DFT results

[HSE06] yttrium magnesium vanadium oxide Y4MgV3O12 (P-1), (001)-oriented surface, terminated by 1.5 O (out of 2 O) over MgV, from the bulk band edges: ionisation energy = 4.94 eV
[HSE06] copper iron selenide CuFeSe2 (P-42m), (110)-oriented surface, terminated by half a plane of FeSe over CuSe, from the bulk band edges: ionisation energy = 5.96 eV
[HSE06] Rb2Pt(CN)4 (Imma), (100) surface, ending in half a plane of Rb over N, from the bulk band edges: ionisation energy = 5.52 eV
[HSE06] (010) Rb2AgS3C3N3 surface (P21/c), terminated by Rb over N, from the bulk band edges: ionisation energy = 5.22 eV
[r2SCAN] AlNbO4 (P2/c), (111) surface, ending in O over O and O, from the bulk band edges: ionisation energy = 7.66 eV
[r2SCAN] (101) SmSF surface (P4/nmm), terminated by S over F, from the bulk band edges (remark: 4f levels left out): ionisation energy = 6.32 eV
[r2SCAN] lanthanum copper sulfide LaCuS2 (P21/c), (11-1)-oriented surface, terminated by S over Cu, from the bulk band edges: ionisation energy = 4.96 eV
[HSE06] barium zinc antimonide Ba2ZnSb2 (Ibam), (130)-oriented surface, terminated by Ba over Sb and BaSb, from the bulk band edges: ionisation energy = 2.89 eV
[HSE06] (10-14) calcite-type FeBO3 surface, terminated by O over FeBO, from the bulk band edges: ionisation energy = 8.58 eV
[HSE06] lanthanum yttrium oxide LaY15O24 (C2), (001)-oriented surface, terminated by YO3 over LaY, from the bulk band edges: ionisation energy = 5.48 eV
[r2SCAN] lithium ruthenium fluoride LiRuF6 (R-3), (0001)-oriented surface, terminated by half a plane of Li over 3 F, from the bulk band edges: ionisation energy = 9.49 eV
[r2SCAN] yttrium scandium oxide Y3ScO6 (Ia-3), (110)-oriented surface, terminated by YO2 over Sc2O2, from the bulk band edges: ionisation energy = 5.72 eV
[r2SCAN] vanadium iridium germanide VIrGe (F-43m), (311)-oriented surface, terminated by Ir over Ge, from the bulk band edges: ionisation energy = 4.84 eV
[HSE06] (01-1) MgS2O7 surface (P-1), terminated by O over S and O, from the bulk band edges: ionisation energy = 10.56 eV
[r2SCAN] (100) SnGe2O6 surface (C2/c), terminated by O over Sn, from the bulk band edges: ionisation energy = 8.71 eV
[HSE06] (011) α-Mg2C3 surface, terminated by Mg over C, from the bulk band edges: ionisation energy = 3.85 eV
[HSE06] (100) ordered GaSb0.75As0.25 surface (P-43m), terminated by half a plane of SbAs over 2 Ga, from the bulk band edges: ionisation energy = 4.91 eV
[r2SCAN] Ca4HfN4 (P-1), (2-21) surface, ending in CaN (out of Ca4HfN4) over Ca3HfN3 (out of Ca4HfN4) and Ca4HfN4, from the bulk band edges: ionisation energy = 3.05 eV
[HSE06] (110) B1 KH surface, terminated by KH over KH, from the bulk band edges: ionisation energy = 4.62 eV
[HSE06] (101) ordered CuIn0.5Ga0.5Te2 surface (I-4), terminated by Te over In, from the bulk band edges: ionisation energy = 5.15 eV
[r²SCAN+rVV10] (10-1) InSb3S6 surface (P21/m), terminated by S (out of SbS) over In and S, from the bulk band edges: ionisation energy = 6.07 eV
[r2SCAN] (101) AgSrSF surface (P4/nmm), terminated by S over AgF, from the bulk band edges: ionisation energy = 5.39 eV
[HSE06] rubidium zinc iodide Rb2ZnI4 (P21/m), (010)-oriented surface, terminated by I over Rb2ZnI2, from the bulk band edges: ionisation energy = 6.61 eV
[r2SCAN] (100) quadruple perovskite Mn4Cu3CaO12 surface (Im-3), terminated by CaCu3O4 over 2 O, from the bulk band edges: ionisation energy = 4.33 eV